Simulation summary

c-Si, Se on a lattice site complexed with Te on a lattice site, total magnetic moment 0 μB for q = +2 and 1 μB for q = +1 by HSE06 (remark: such energies were too low in their lab check) → vertical emission energy for radiative electron capture at charge state +2 0.34 eV, vertical photoionization energy for electron emission from charge state +1 0.41 eV, vertical emission energy for radiative capture of a hole by the defect in charge state +1 0.73 eV, Franck-Condon photoionization energy for hole release from charge +2 0.80 eV
wurtzite GaN (P63mc), B on Ga's site next to a vacancy of N, net spin 0 μB at charge +3 and 1 μB at charge +2 by HISS (remark: one charge is never the lowest (negative U); such values missed their lab check) → vertical emission energy for radiative electron capture at charge state +3 1.61 eV, vertical photoionization energy for electron emission from charge state +2 3.78 eV, vertical emission energy for radiative capture of a hole by the defect in charge state +2 0.28 eV, Franck-Condon photoionization energy for hole release from charge +3 2.45 eV
MgO (Fm-3m, No. 225), Zn-on-Mg substitution, total magnetic moment 1 μB for q = +1 and 0 μB for q = 0 by HSE06 (remark: such energies were too low in their lab check) → vertical emission energy for radiative electron capture at charge state +1 5.56 eV, Franck-Condon photoionization energy for hole release from charge +1 0.98 eV
monoclinic ZrO2, Mn-on-Zr substitution, total magnetic moment 4 μB for q = -1 and 5 μB for q = -2 by r2SCAN (remark: such energies were too low in their lab check) → vertical emission energy for radiative electron capture at charge state -1 0.41 eV, vertical photoionization energy for electron emission from charge state -2 2.99 eV